Calculated properties

Within PBEsol, a neutral calcium vacancy in Rh$_{3}$Ca$_{2}$As [R$\bar{3}$m, No. 166] (24 atoms/cell) is found to have a mean density of states in a window of roughly ±0.4 eV centred on E$_{F}$ of 0.637 states/eV per atom.